Calculated properties

At the DFT-PBEsol level, NaAg2SbTe4 (space group I-42m) shows a mean atomic volume of 34.1 A^3/atom.